## the reaction AlH2(N(CH3)2)* → AlH2* + N(CH3)2* on NiAl(100)
non-spin-polarized r²SCAN+rVV10//rev-vdW-DF2 in VASP results
remark: the same calculation in rev-vdW-DF2 missed its lab check; these minima needn't be the lowest
forward barrier from the local minimum just before the transition state: 0.913 eV
reverse barrier from the local minimum just after the transition state: 0.458 eV

## the reaction CHC(O)CC(CH)O* → CHC(O)CCO* + CH* on Ir(100)
non-spin-polarized r²SCAN+rVV10//rev-vdW-DF2 in VASP results
remark: the same calculation in rev-vdW-DF2 missed its lab check; these minima needn't be the lowest
forward barrier from the local minimum just before the transition state: 0.833 eV
reverse barrier from the local minimum just after the transition state: 1.047 eV

## the reaction cyclo[CH(O)CH2CH2CHCHCH2CH2CH]* → cyclo[CCH(O)CH2CH2CHCHCH2CH2]* + H* on Rh(100)
non-spin-polarized r²SCAN+rVV10//rev-vdW-DF2 in VASP results
remark: the same calculation in rev-vdW-DF2 missed its lab check; these minima needn't be the lowest
forward barrier from the local minimum just before the transition state: 0.069 eV
reverse barrier from the local minimum just after the transition state: 0.767 eV